Relaxed structures from a DFT study of one Kr atom in amorphous La2Si2O7

They can include metastable forms, forms that only their symmetry keeps from distorting, and reference structures, such as a clean host or a free molecule. Many lattices were held, and may come from another functional. Learned potentials proposed many of the starting structures, and made any amorphous part.

A cell of the film with one added Kr (1 Kr, 20 La, 70 O and 20 Si atoms), relaxed in r2SCAN+rVV10:
111
Lattice="11.8146 0.2902 0.0813 0.3112 12.132 0.1225 0.0809 0.1179 11.0929" pbc="T T T"
O 2.629 10.701 0.144
Si 0.633 2.582 0.178
O 6.62 8.285 0.484
La 8.558 6.951 0.568
O 3.97 8.422 0.559
O 10.947 11.371 0.602
Si 5.286 7.396 0.711
O 11.213 2.007 0.827
O 9.535 9.187 0.752
La 3.638 3.127 1.086
Si 3.665 9.949 1.132
O 7.939 11.964 1.314
Si 7.25 3.388 1.391
O 1.145 3.514 1.395
La 0.856 5.829 1.403
O 5.014 10.782 1.396
O 7.499 4.978 1.716
O 8.65 2.66 1.763
La 0.978 11.885 1.76
O 5.914 2.768 2.123
O 3.204 5.232 2.263
O 5.298 6.924 2.287
O 1.149 7.662 2.543
La 5.802 0.356 2.627
O 2.841 9.728 2.555
La 9.653 10.769 2.719
O 3.483 1.183 2.82
O 10.27 0.583 2.922
O 8.367 7.708 2.926
O 10.99 5.484 3.114
O 7.157 10.159 3.138
La 10.681 2.736 3.199
Si 4.231 6.054 3.183
Si 1.468 9.007 3.294
O 12.086 10.373 3.252
O 0.953 1.325 3.448
Si 7.6 8.812 3.862
Si 2.415 0.911 4.042
O 5.182 4.973 4.046
La 7.598 5.774 4.037
O 3.671 7.095 4.251
La 4.462 9.449 4.543
Kr 7.875 2.344 4.574
Si 10.924 5.815 4.713
O 6.479 8.028 4.698
O 2.72 11.521 4.722
O 1.947 8.873 4.836
O 8.838 9.37 4.89
O 5.599 11.616 4.89
O 10.673 7.434 5.045
O 9.564 5.019 5.196
O 2.653 1.895 5.357
O 0.509 5.175 5.394
O 5.025 2.829 5.644
Si 5.233 4.449 5.62
Si 9.708 8.409 5.899
O 6.741 4.797 6.082
O 10.711 2.73 6.317
La 2.462 6.871 6.276
O 7.184 0.496 6.406
Si 3.87 2.025 6.444
La 1.121 10.498 6.367
Si 6.091 11.91 6.39
O 4.133 5.139 6.551
O 11.024 12.16 6.586
O 8.681 7.443 6.743
O 4.213 8.941 6.839
O 10.47 9.368 6.926
O 4.522 0.598 6.983
La 0.92 3.528 7.094
O 6.381 10.456 7.153
Si 10.879 1.425 7.292
La 8.639 3.824 7.499
O 1.261 8.375 7.561
La 9.036 11.373 7.598
O 3.145 2.625 7.737
O 0.505 1.285 7.947
Si 5.425 9.294 7.864
O 1.441 5.528 8.143
O 6.404 7.98 8.063
O 10.646 5.122 8.242
Si 7.909 7.342 8.202
O 2.309 10.962 8.225
O 9.568 1.409 8.279
O 6.349 3.087 8.472
O 7.688 5.796 8.6
O 3.512 6.868 8.725
La 11.301 7.579 8.684
La 5.343 5.273 8.799
La 2.833 0.621 9.122
O 8.829 8.062 9.316
O 4.997 9.905 9.292
Si 2.388 5.891 9.427
La 2.523 9.058 9.451
O 6.993 0.703 9.618
Si 6.217 2.124 9.774
Si 10.63 4.649 9.809
O 9.415 3.631 9.928
O 9.326 10.966 9.861
O 0.27 3.573 9.962
O 11.646 9.484 10.008
O 3.089 4.671 10.207
O 1.447 6.882 10.325
O 4.713 1.891 10.363
O 10.636 5.964 10.787
Si 10.47 10.235 10.793
La 9.177 1.371 10.873
O 7.026 3.051 10.918
O 5.424 6.238 10.867
La 7.052 10.623 10.872
O 1.93 1.663 11.024

A cell of the film with one added Kr (1 Kr, 20 La, 70 O and 20 Si atoms), relaxed in r2SCAN+rVV10:
111
Lattice="11.8146 0.2902 0.0813 0.3112 12.132 0.1225 0.0809 0.1179 11.0929" pbc="T T T"
Si 0.499 2.463 0.056
O 7.055 2.501 0.202
O 3.985 8.567 0.251
O 6.614 8.265 0.38
La 8.531 6.847 0.56
Si 5.213 7.464 0.577
O 10.057 8.746 0.737
O 10.909 11.219 0.685
O 11.155 1.864 0.816
La 3.416 3.064 1.029
Si 3.56 9.992 1.012
O 1.048 3.538 1.128
O 4.905 10.832 1.265
La 0.623 5.806 1.444
O 7.879 11.681 1.418
O 7.388 4.858 1.621
Si 6.988 3.274 1.679
La 0.886 11.885 1.923
O 5.5 2.81 2.139
O 3.183 5.159 2.208
O 5.051 7.164 2.18
O 2.83 9.653 2.45
La 5.7 0.323 2.598
O 2.943 1.118 2.58
La 9.617 10.335 2.623
O 8.076 2.599 2.693
O 1.354 7.446 2.682
O 8.368 7.752 2.819
Si 4.198 6.057 3.058
O 12.012 10.092 3.072
O 10.719 5.822 3.194
Si 1.514 8.907 3.247
O 10.335 12.357 3.331
O 6.768 9.897 3.418
Kr 0.131 2.546 3.815
O 5.362 5.154 3.842
La 7.895 5.538 3.896
Si 7.551 8.602 3.941
Si 2.779 0.371 4.026
O 3.617 6.969 4.24
O 1.67 11.743 4.201
O 4.393 11.546 4.331
La 4.627 9.155 4.396
O 6.737 0.569 4.636
La 9.055 1.585 4.584
Si 10.928 5.877 4.8
O 6.654 7.585 4.774
O 2.023 8.954 4.799
O 8.82 9.278 4.854
O 4.553 3.111 5.18
O 2.691 1.376 5.329
O 10.784 7.476 5.298
Si 5.296 4.54 5.372
O 9.661 5.019 5.409
O 0.562 5.178 5.361
O 6.869 4.312 5.716
Si 9.709 8.473 5.962
Si 6.381 0.493 6.209
Si 3.814 2.13 6.212
La 2.378 6.797 6.184
La 0.925 10.485 6.255
O 4.464 5.383 6.456
O 10.809 12.275 6.565
O 4.947 1.065 6.749
O 4.625 9.196 6.733
O 7.729 1.169 6.819
O 10.328 2.672 6.864
O 8.719 7.551 6.851
O 10.427 9.526 6.93
O 6.658 11.047 6.884
La 0.67 3.542 7.17
O 1.218 8.351 7.43
O 3.074 2.736 7.502
Si 10.863 1.292 7.571
La 8.419 3.979 7.577
Si 5.667 9.934 7.689
O 0.622 1.217 7.76
La 9.041 11.291 7.928
O 2.309 10.963 7.982
O 1.297 5.54 8.128
Si 7.832 7.566 8.234
O 10.464 5.186 8.327
O 7.142 6.125 8.312
O 6.885 8.93 8.261
O 3.364 6.893 8.652
La 11.251 7.554 8.678
O 6.455 3.186 8.797
La 5.054 5.126 8.813
O 10.021 0.837 8.873
La 2.872 0.608 8.966
O 5.029 10.635 9.005
La 2.46 9.129 9.283
Si 2.243 5.948 9.408
O 8.911 7.767 9.42
O 7.093 0.662 9.628
O 11.69 9.659 9.744
Si 10.472 4.558 9.841
Si 6.296 2.05 9.942
O 9.213 3.581 9.936
O 11.867 3.649 9.875
O 2.95 4.687 10.106
O 9.179 10.624 10.113
O 1.316 6.929 10.318
O 4.743 1.827 10.358
O 1.838 1.618 10.817
O 5.3 6.261 10.807
Si 10.571 10.075 10.813
La 6.804 10.633 10.79
O 10.598 5.775 10.912
La 9.171 1.186 11.098
O 2.554 10.837 11.161

A cell of the film with one added Kr (1 Kr, 20 La, 70 O and 20 Si atoms), relaxed in r2SCAN+rVV10:
111
Lattice="11.8146 0.2902 0.0813 0.3112 12.132 0.1225 0.0809 0.1179 11.0929" pbc="T T T"
Si 0.559 2.706 0.116
O 3.905 8.54 0.147
La 9.134 1.256 0.194
O 7.107 2.617 0.233
La 8.406 6.803 0.379
Si 5.072 7.35 0.471
O 10.827 11.26 0.6
O 10.036 8.747 0.82
O 11.22 2.102 0.866
La 3.434 3.461 1.01
Si 3.556 9.924 1.008
O 1.032 3.874 1.125
O 4.916 10.713 1.344
O 7.786 11.8 1.379
O 7.234 5.044 1.543
Si 6.928 3.465 1.63
La 0.42 6.039 1.567
La 0.863 11.996 1.72
O 5.475 2.973 2.115
O 5.003 7.253 2.12
O 2.998 5.448 2.269
O 2.805 9.42 2.369
La 5.617 0.525 2.481
La 9.438 10.509 2.502
O 3.106 1.545 2.622
O 8.2 7.529 2.613
O 9.897 0.594 2.709
O 8.034 2.967 2.736
O 12.049 10.201 2.808
Si 4.126 6.244 3.081
O 10.568 5.724 3.302
O 1.051 7.447 3.272
Si 1.44 9.003 3.274
O 7.018 9.89 3.305
O 5.197 5.214 3.832
Si 7.594 8.471 3.777
Si 2.774 0.628 3.9
La 7.75 5.499 3.904
O 1.604 12.117 3.967
O 4.3 11.665 4.098
La 4.72 9.295 4.241
La 9.234 1.917 4.331
O 3.632 7.203 4.266
O 7.006 0.608 4.42
O 6.557 7.611 4.626
O 8.985 8.818 4.65
O 2.049 9.281 4.759
Si 10.835 5.502 4.883
O 4.496 3.075 5.104
Kr 10.595 11.13 5.122
O 9.558 4.526 5.321
O 0.49 4.745 5.3
Si 5.072 4.581 5.357
O 2.753 1.242 5.465
O 10.75 7.025 5.67
La 1.945 6.929 5.832
O 6.619 4.478 5.867
Si 6.722 0.525 6.013
Si 9.554 8.11 5.998
Si 4.001 2.015 6.212
O 4.052 5.342 6.343
La 1.715 10.919 6.344
O 5.256 1.023 6.508
O 4.749 9.711 6.51
O 8.036 1.29 6.622
O 8.397 7.181 6.669
O 7.071 11.104 6.761
O 10.742 2.502 7.02
O 10.045 9.168 7.085
La 0.995 3.512 7.321
O 1.26 8.566 7.324
O 11.513 11.978 7.377
Si 5.892 10.132 7.54
O 3.409 2.587 7.587
La 8.471 3.816 7.594
Si 11.228 1.283 8.013
O 1.247 5.727 7.993
O 6.831 8.863 8.057
La 9.302 11.374 8.052
Si 7.727 7.484 8.154
O 0.949 1.331 8.306
O 10.437 5.191 8.266
O 2.718 11.018 8.269
O 7.028 6.091 8.531
La 4.96 5.099 8.63
La 11.196 7.572 8.616
O 3.367 6.966 8.727
O 6.434 3.171 8.813
O 5.43 10.897 8.891
O 10.118 1.02 9.158
La 3.093 0.688 9.29
Si 2.203 5.985 9.325
O 8.888 7.739 9.251
La 2.321 9.09 9.342
O 7.256 0.738 9.659
O 2.823 4.567 9.794
Si 10.479 4.642 9.802
O 11.666 9.61 9.798
O 11.899 3.786 9.889
Si 6.386 2.067 9.992
O 9.212 3.679 9.953
O 9.116 10.463 10.113
O 1.293 6.862 10.353
O 4.893 1.767 10.565
Si 10.532 10.029 10.845
La 6.802 10.621 10.768
O 10.575 5.875 10.861
O 4.957 6.033 10.909
O 1.928 1.854 11.024
O 6.535 8.234 11.178
O 2.603 10.911 11.215

A cell of the film with one added Kr (1 Kr, 20 La, 70 O and 20 Si atoms), relaxed in r2SCAN+rVV10:
111
Lattice="11.5944 0.433 0.0442 0.4232 11.7853 0.2698 0.0379 0.2659 11.5464" pbc="T T T"
O 1.767 0.676 0.107
O 2.502 7.474 0.191
O 5.272 1.577 0.275
Si 10.66 8.466 0.326
O 9.471 9.638 0.448
La 7.849 1.872 0.575
O 5.089 6.207 0.692
Si 4.385 2.822 0.754
Si 0.226 3.842 0.885
O 10.325 4.865 1.073
Si 6.163 5.008 1.139
Si 9.976 11.096 1.2
O 1.418 4.892 1.282
Si 1.727 1.407 1.519
O 3.103 2.327 1.688
O 10.92 7.748 1.738
La 6.963 9.836 1.679
O 0.512 2.473 1.822
O 5.178 3.839 1.793
O 4.378 10.604 1.882
O 8.558 11.526 1.931
O 7.084 5.706 2.258
O 11.09 10.782 2.275
O 8.38 2.929 2.444
La 1.671 7.069 2.451
O 1.692 0.363 2.721
La 9.54 6.187 2.963
O 8.106 8.362 3.12
Kr 5.673 0.778 3.155
Si 4.212 9.822 3.265
O 3.487 8.39 3.353
O 3.32 5.726 3.687
La 2.502 3.723 3.787
La 5.383 6.678 3.821
O 5.709 9.434 3.78
Si 8.496 3.09 4.029
O 0.253 5.147 4.009
O 0.851 8.381 4.094
La 10.776 10.148 4.437
O 8.885 4.577 4.526
O 3.55 10.696 4.542
Si 2.299 11.788 4.546
O 9.447 1.948 4.719
O 7.042 2.703 4.752
Si 8.153 8.536 4.761
O 4.34 2.996 4.996
O 2.099 1.36 5.13
O 9.539 7.774 5.142
O 0.981 11.141 5.172
O 6.065 5.052 5.332
O 8.115 10.086 5.299
Si 5.787 3.485 5.503
O 6.938 7.697 5.471
Si 0.315 5.262 5.629
La 2.288 8.485 5.847
La 7.717 0.678 6.139
O 1.346 3.978 6.082
La 11.255 1.848 6.166
O 1.112 6.547 6.184
La 5.662 9.766 6.307
O 5.881 11.938 6.388
O 10.58 5.505 6.566
La 8.15 5.824 6.635
O 10.351 11.555 6.699
O 11.856 9.455 6.886
La 3.791 1.41 6.978
O 5.932 2.86 7.015
O 4.27 7.68 6.992
O 3.178 10.472 7.381
Si 11.128 10.607 7.748
O 9.454 2.037 7.807
Si 1.616 3.806 7.755
O 0.768 2.43 7.992
O 3.202 3.609 8.081
O 5.987 5.884 8.058
La 11.207 7.435 8.11
Si 5.267 7.314 8.223
O 6.276 8.608 8.3
O 0.716 11.134 8.418
O 8.909 7.035 8.511
O 7.723 11.366 8.49
O 8.026 4.248 8.551
O 1.05 5.052 8.597
Si 2.353 10.891 8.687
O 10.266 9.816 8.822
O 2.43 0.509 9.011
Si 8.694 2.836 8.954
O 5.081 0.945 9.056
La 5.545 3.855 9.098
Si 6.593 0.461 9.365
O 1.48 7.605 9.397
O 7.397 1.929 9.532
La 8.21 9.159 9.589
O 4.619 7.184 9.777
O 2.573 9.915 10.02
La 0.086 1.476 10.087
O 9.531 3.176 10.303
La 2.334 5.547 10.522
La 8.91 5.673 10.504
Si 1.77 8.602 10.62
O 10.184 7.695 10.75
O 0.619 3.648 10.916
O 7.159 7.358 10.885
O 3.966 3.933 11
O 7.022 11.394 11.013
Si 5.551 7.612 11.104
La 4.331 11.572 11.177
O 0.4 9.16 11.31
O 9.894 0.738 11.396
O 6.939 4.533 11.427
O 5.414 9.155 11.531

A cell of the film with one added Kr (1 Kr, 20 La, 70 O and 20 Si atoms), relaxed in r2SCAN+rVV10:
111
Lattice="11.5944 0.433 0.0442 0.4232 11.7853 0.2698 0.0379 0.2659 11.5464" pbc="T T T"
O 1.815 0.832 0.112
Si 10.613 8.485 0.325
O 5.295 1.548 0.381
O 9.434 9.668 0.491
La 7.815 1.966 0.631
O 5.016 6.228 0.694
Si 4.439 2.85 0.76
Si 0.205 3.919 0.83
O 10.317 4.967 1.02
Si 6.148 5.072 1.094
O 1.416 4.944 1.212
Si 9.8 11.147 1.257
Si 1.754 1.576 1.512
La 6.934 9.731 1.649
Kr 1.796 10.042 1.579
O 3.112 2.501 1.672
O 10.976 7.829 1.743
O 0.486 2.573 1.789
O 5.256 3.861 1.784
O 8.307 11.571 1.834
O 4.67 10.744 2.013
O 7.103 5.767 2.183
O 8.598 2.969 2.433
La 1.761 7.03 2.437
O 10.755 10.893 2.483
O 1.802 0.65 2.809
La 9.56 6.197 2.946
O 8.11 8.316 3.168
O 3.66 8.404 3.312
Si 4.343 9.879 3.332
O 3.34 5.712 3.724
La 2.503 3.698 3.831
La 5.426 6.653 3.851
O 5.808 9.494 3.917
Si 8.476 3.122 4.015
O 0.236 5.104 3.996
O 0.958 8.358 4.085
O 6.946 2.617 4.486
O 8.753 4.635 4.51
La 10.794 10.034 4.545
O 3.518 10.705 4.529
Si 2.303 11.832 4.569
Si 8.161 8.491 4.805
O 9.392 2.069 4.867
O 4.312 2.929 4.996
O 0.94 11.183 5.075
O 9.557 7.731 5.181
O 2.082 1.326 5.273
O 6.052 4.968 5.316
Si 5.797 3.388 5.408
O 8.16 10.033 5.367
O 6.954 7.647 5.522
Si 0.296 5.219 5.615
La 2.332 8.43 5.864
La 7.675 0.636 6.025
O 1.358 3.962 6.068
La 11.264 1.833 6.222
O 1.059 6.529 6.156
O 5.859 11.927 6.23
La 5.687 9.747 6.362
O 10.57 5.422 6.555
La 8.137 5.753 6.643
O 10.351 11.555 6.706
O 6.057 2.753 6.907
O 11.888 9.462 6.875
La 3.81 1.363 6.969
O 4.302 7.617 6.986
O 3.204 10.451 7.381
Si 1.67 3.79 7.73
Si 11.141 10.605 7.746
O 0.863 2.403 8.007
O 3.268 3.611 8.027
O 9.698 1.963 8.076
O 6.011 5.843 8.103
La 11.187 7.403 8.066
Si 5.277 7.271 8.239
O 6.276 8.569 8.331
O 0.737 11.125 8.407
O 7.664 11.363 8.395
O 8.062 4.144 8.52
O 8.897 6.996 8.514
O 1.095 5.038 8.552
Si 2.371 10.868 8.69
O 10.262 9.786 8.783
O 2.469 0.465 9.039
Si 8.747 2.783 9.048
La 5.579 3.765 9.038
O 5.098 1.006 9.068
O 1.493 7.565 9.271
O 7.447 1.848 9.57
La 8.205 9.166 9.57
Si 7.01 12.21 9.598
O 4.585 7.18 9.771
O 2.553 9.863 9.994
La 11.647 1.944 10.128
O 9.479 3.221 10.433
La 2.38 5.522 10.469
La 8.859 5.696 10.506
Si 1.711 8.547 10.517
O 10.038 7.713 10.805
O 0.582 3.697 10.864
O 6.947 11.245 10.898
O 4.053 3.913 10.961
O 7.076 7.506 10.965
Si 5.448 7.667 11.123
O 11.889 9.539 11.153
La 4.35 11.583 11.223
O 6.896 4.596 11.366
O 9.856 0.763 11.479
O 5.177 9.176 11.59
O 2.435 7.667 11.65

A cell of the film with one added Kr (1 Kr, 20 La, 70 O and 20 Si atoms), relaxed in r2SCAN+rVV10:
111
Lattice="11.5944 0.433 0.0442 0.4232 11.7853 0.2698 0.0379 0.2659 11.5464" pbc="T T T"
O 1.786 0.707 0.079
O 9.684 9.527 0.359
O 5.264 1.537 0.498
La 7.818 1.73 0.566
O 11.772 7.561 0.838
Si 4.304 2.78 0.868
Si 0.276 3.977 0.901
O 5.082 6.279 0.894
O 10.363 4.986 1.142
Si 10.101 11.022 1.064
Si 6.071 4.962 1.218
O 1.545 4.886 1.427
Si 1.629 1.414 1.505
O 0.416 2.501 1.677
O 3.024 2.269 1.799
La 6.914 9.898 1.785
O 8.676 11.411 1.839
O 5.007 3.879 1.895
O 4.535 10.619 2.095
O 11.251 10.734 2.114
La 1.932 7.529 2.23
O 7.08 5.522 2.326
O 8.385 2.908 2.5
O 1.403 0.372 2.699
Kr 10.397 7.982 3.043
La 9.278 5.127 3.222
O 7.351 8.214 3.269
La 2.487 3.984 3.706
Si 4.623 10.473 3.71
O 3.184 6.226 3.832
O 1.356 8.905 3.923
Si 8.39 2.338 4.005
La 5.461 6.661 3.966
O 11.623 5.038 4.139
O 6.19 10.725 4.107
O 9.092 0.913 4.204
Si 1.789 0.426 4.274
O 4.283 8.96 4.308
La 11.032 10.647 4.401
O 6.852 2.184 4.599
O 3.656 11.458 4.619
Si 7.969 8.205 4.802
O 1.892 1.91 4.908
O 4.34 3.119 4.921
O 8.83 6.814 4.938
O 9.164 3.423 4.951
O 6.44 4.798 5.063
O 8.737 9.574 5.215
Si 5.867 3.314 5.376
O 0.979 11.616 5.378
Si 11.747 5.556 5.669
O 6.669 7.856 5.742
O 0.436 6.696 5.796
La 2.226 8.209 5.844
La 7.867 11.713 5.993
O 1.598 4.391 6.117
La 10.984 2.236 6.172
La 5.245 9.684 6.612
O 5.676 11.885 6.635
O 10.563 5.108 6.668
O 11.818 9.627 6.747
La 8.047 5.564 6.809
O 10.265 11.786 6.804
La 3.696 1.552 6.853
O 5.95 2.922 6.954
O 3.034 10.466 7.24
O 4.092 7.534 7.265
Si 1.72 3.994 7.735
Si 11.086 10.727 7.702
O 0.903 2.583 7.84
O 5.946 5.779 8.082
La 11.107 7.51 8.067
O 3.275 3.745 8.162
O 9.873 2.186 8.257
Si 5.216 7.181 8.374
O 7.618 11.281 8.422
O 8.838 6.978 8.462
O 6.147 8.528 8.477
O 0.686 11.146 8.482
O 1.103 5.219 8.572
Si 2.33 10.983 8.581
O 10.178 9.815 8.659
O 8.036 4.185 8.756
O 2.438 0.6 8.887
O 5.088 1.06 9.124
Si 8.769 2.825 9.195
La 5.508 3.718 9.166
O 1.587 7.668 9.227
O 7.491 1.822 9.55
La 8.168 9.155 9.592
Si 7 12.218 9.572
O 2.801 10 9.839
La 0.124 1.616 9.99
O 4.667 6.993 9.951
O 10.183 7.765 10.436
Si 1.913 8.734 10.381
La 2.34 5.644 10.543
O 9.429 3.224 10.631
La 8.871 5.715 10.621
O 0.484 9.41 10.814
O 0.6 3.892 10.882
O 7.163 7.361 11.007
O 7.002 11.383 10.977
O 3.892 3.842 11.077
Si 5.553 7.617 11.234
La 4.341 11.597 11.215
O 9.933 0.705 11.287
Si 10.966 8.769 11.432
O 6.813 4.496 11.491
O 2.731 8.017 11.566
O 5.402 9.174 11.598

A cell of the film with one added Kr (1 Kr, 20 La, 70 O and 20 Si atoms), relaxed in r2SCAN+rVV10:
111
Lattice="11.5944 0.433 0.0442 0.4232 11.7853 0.2698 0.0379 0.2659 11.5464" pbc="T T T"
O 1.747 0.575 0.08
O 2.564 7.455 0.258
Si 10.521 8.284 0.318
O 9.427 9.551 0.38
O 5.339 1.458 0.484
La 7.907 1.826 0.543
Si 0.248 3.846 0.686
Si 4.357 2.68 0.838
O 10.327 4.819 0.844
O 5.128 6.196 0.907
Si 10.039 11.02 1.018
O 1.405 4.896 1.206
Si 6.126 4.893 1.191
Si 1.608 1.353 1.458
O 0.399 2.442 1.571
O 3.021 2.202 1.728
O 10.619 7.468 1.69
La 6.935 9.997 1.754
O 8.699 11.55 1.838
O 5.043 3.805 1.87
O 11.178 10.661 2.06
O 4.567 10.759 2.122
O 7.134 5.485 2.289
O 8.522 3.07 2.386
La 1.395 7.383 2.351
O 1.335 0.337 2.709
La 9.463 5.505 2.956
O 7.189 8.334 3.329
La 2.616 4.062 3.568
O 3.115 6.369 3.704
La 5.394 6.627 3.74
Si 4.805 10.86 3.746
O 1.521 9.067 3.836
Si 8.448 2.639 3.93
O 0.24 5.05 3.932
O 6.41 11.128 3.853
O 3.482 0.295 4.177
Si 1.928 0.711 4.204
La 11.495 11.161 4.225
O 9.318 1.311 4.278
Kr 10.423 8.538 4.302
O 6.902 2.318 4.445
O 1.542 2.237 4.498
O 4.414 9.485 4.567
O 9.089 3.829 4.842
O 4.25 2.931 4.899
O 8.59 6.81 4.861
Si 7.639 8.149 4.896
O 6.147 4.805 5.022
Si 5.774 3.257 5.295
Si 0.376 5.242 5.547
O 1.48 11.737 5.585
O 6.339 7.545 5.695
O 8.013 9.496 5.708
La 2.424 8.416 5.814
O 0.733 6.754 5.935
La 7.926 11.85 5.879
O 1.754 4.388 6.002
La 10.969 2.484 6.055
O 10.745 5.11 6.481
O 5.728 11.835 6.502
O 10.399 11.698 6.619
La 7.948 5.486 6.676
O 0.421 9.192 6.717
La 5.479 9.607 6.773
La 3.708 1.352 6.9
O 5.991 2.81 6.851
O 4.064 7.512 7.399
O 3.195 10.326 7.528
Si 1.839 3.949 7.617
Si 11.161 10.689 7.624
O 1.004 2.537 7.694
O 9.88 2.107 8.1
O 3.369 3.62 8.073
La 11.223 7.472 8.083
O 5.936 5.676 8.158
O 7.588 11.191 8.336
O 8.938 6.859 8.394
Si 5.207 7.084 8.441
O 1.251 5.169 8.481
O 0.688 11.075 8.537
O 8.03 4.055 8.602
O 6.247 8.346 8.561
O 10.247 9.764 8.583
Si 2.309 10.827 8.764
O 2.425 0.467 9.022
O 5.087 0.972 9.048
Si 8.78 2.714 9.072
La 5.545 3.564 9.093
O 7.518 1.704 9.484
O 1.429 7.588 9.474
La 8.244 9.11 9.538
Si 6.994 12.116 9.513
La 0.175 1.503 9.874
O 4.649 6.959 10.018
O 2.496 9.908 10.16
O 9.464 3.149 10.479
La 2.46 5.525 10.485
La 8.81 5.639 10.464
O 10.128 7.662 10.597
O 0.703 3.701 10.719
Si 1.753 8.545 10.709
O 6.971 11.248 10.89
O 3.959 3.73 11.04
O 7.171 7.372 11.031
O 9.97 0.628 11.195
Si 5.565 7.586 11.281
La 4.327 11.488 11.296
O 6.839 4.426 11.453
O 0.379 8.906 11.523
O 5.298 9.117 11.683

A cell of the film with one added Kr (1 Kr, 20 La, 70 O and 20 Si atoms), relaxed in r2SCAN+rVV10:
111
Lattice="11.7821 0.0593 0.1088 0.0528 11.2827 -0.2407 0.106 -0.2413 11.6377" pbc="T T T"
O 5.951 3.824 0.046
O 10.95 5.337 0.018
O 11.466 0.135 0.21
O 11.768 2.707 0.159
O 4.664 8.284 0.299
O 7.528 8.253 0.268
La 9.169 1.067 0.388
O 2.063 0.971 0.63
Si 9.648 4.644 0.667
La 6.347 6.17 0.672
O 2.057 9.096 0.673
La 6.159 10.454 0.729
La 10.351 7.763 0.855
O 2.711 6.119 0.99
O 4.785 1.473 1.081
O 8.681 5.78 1.235
Si 3.551 8.896 1.286
La 0.892 4.422 1.539
Si 3.212 1.662 1.594
O 2.993 3.27 1.626
O 3.971 10.34 1.818
O 9.989 3.704 1.973
O 7.749 0.231 2.077
O 11.423 9.222 2.277
La 0.516 11.215 2.31
O 4.865 5.686 2.477
Si 3.417 6.333 2.476
O 3.281 7.965 2.629
O 10.148 1.157 2.693
O 11.297 6.359 2.661
Kr 7.036 3.39 2.829
O 3.111 1.201 3.14
O 0.319 2.715 3.114
Si 10.512 2.662 3.187
O 5.919 9.187 3.217
O 7.599 7.066 3.313
O 2.445 5.597 3.526
La 4 3.553 3.784
La 0.688 7.905 3.888
La 9.387 5.802 3.988
Si 6.814 8.21 4.131
La 4.12 10.384 4.207
La 8.254 0.422 4.335
O 9.599 3.047 4.457
O 1.25 10.736 4.573
O 10.091 10.451 4.749
O 10.169 7.807 4.945
O 7.901 9.198 4.893
O 2.874 8.476 5.197
O 6.035 0.063 5.335
O 2.288 3.411 5.394
O 4.903 5.033 5.386
O 5.932 7.518 5.354
Si 9.455 9.164 5.484
O 4.167 1.732 5.7
O 6.741 2.532 5.747
O 0.746 6.481 5.67
O 7.532 5.552 6.12
Si 5.969 6.04 6.091
Si 1.027 11.066 6.126
Si 5.725 1.388 6.221
O 10.201 5.35 6.302
La 2.754 5.593 6.437
Si 2.837 2.37 6.476
La 8.777 3.392 6.73
O 1.943 1.035 6.837
Si 2.858 8.863 6.761
Si 11.54 6.008 6.949
O 8.742 0.907 6.999
O 1.44 9.725 7.008
O 9.321 9.153 7.117
O 11.315 0.024 7.178
O 4.057 9.87 7.161
O 5.431 6.165 7.64
O 0.741 4.936 7.658
O 2.887 7.566 7.705
O 5.595 1.155 7.813
O 3.286 3.16 7.805
Si 10.12 0.91 7.869
O 11.072 7.216 7.922
O 10.65 2.419 7.952
La 8.704 6.859 7.968
La 11.248 9.371 8.826
O 7.548 3.063 8.926
O 9.587 4.73 8.916
La 7.222 -0.134 8.966
La 5.286 3.916 9.041
La 3.445 0.288 9.14
O 7.165 8.414 9.181
O 9.796 0.212 9.304
La 4.705 8.072 9.256
La 0.136 3.622 9.456
O 1.241 1.154 9.74
O 2.278 9.603 9.726
Si 8.356 4.165 9.806
O 5.28 10.305 9.859
O 7.378 5.43 10.056
O 9.547 7.929 10.055
O 4.586 2.022 10.26
O 2.508 7.126 10.37
O 4.511 5.643 10.474
Si 8.142 8.582 10.484
O 2.02 4.48 10.653
O 0.177 8.256 10.733
Si 1.748 8.519 10.772
O 8.32 10.17 10.777
Si 2.98 5.696 10.993
O 6.955 1.096 11.177
O 9.027 3.435 11.173
Si 0.816 1.013 11.279
Si 5.666 2.048 11.472
